First-principles data

1. PdNi2 [I4/mmm, #139], (101) face, thickness t = 7.7 Å: DFT-LDA density of states within about 0.2 eV of the Fermi level 1.912 states/eV per atom, spin polarisation near the Fermi level -79.67 %, largest spin moment on one atom 0.833 μB
2. TiW [Cmmm, #65], (100) face, thickness t = 11.0 Å: GGA-PBE density of states within about 0.2 eV of the Fermi level 1.275 states/eV per atom
3. TiOCl [Pmmn, #59], isolated sheet, N = 2 layers: r²SCAN+D3(BJ) density of states within about 0.2 eV of the Fermi level 0.503 states/eV per atom
4. CoNiGeSi [Pmm2], (110) surface, 8.9 Å film: GGA-PBEsol density of states within about 0.2 eV of the Fermi level 0.635 states/eV per atom
5. Au3Cd [Pm-3m, #221], (111) face, thickness t = 4.9 Å: GGA-PBE (remark: doubtful) density of states within about 0.2 eV of the Fermi level 0.535 states/eV per atom
6. LaCd, thin (110)-oriented layer, ca. 11 Å thick, outermost cadmium exchanged for zinc: GGA-PBEsol density of states within about 0.2 eV of the Fermi level 1.035 states/eV per atom
7. CoPt, thin (110)-oriented layer, ca. 11 Å thick, outermost platinum exchanged for palladium: WC density of states within about 0.2 eV of the Fermi level 1.278 states/eV per atom, spin polarisation near the Fermi level -71.59 %, largest spin moment on one atom 2.041 μB
8. rock-salt HfC, (001) face, thickness t = 11.6 Å: GGA-PBE density of states within about 0.2 eV of the Fermi level 0.141 states/eV per atom
9. WCoCuAl [P4mm, #99], (110) face, thickness t = 7.9 Å: DFT-LDA density of states within about 0.2 eV of the Fermi level 0.875 states/eV per atom, spin polarisation near the Fermi level -13.79 %, largest spin moment on one atom 0.393 μB
10. ZrHfSi2 [P2_1/m, #11]: r²SCAN density of states within about 0.2 eV of the Fermi level 0.213 states/eV per atom
11. YPbPS [P4/mmm], (110) surface, 11.6 Å film: GGA-PBE (remark: doubtful) density of states within about 0.2 eV of the Fermi level 0.073 states/eV per atom
12. NbPdSi [Pnma, #62], (001) face, thickness t = 7.5 Å: GGA-PBE density of states within about 0.2 eV of the Fermi level 0.847 states/eV per atom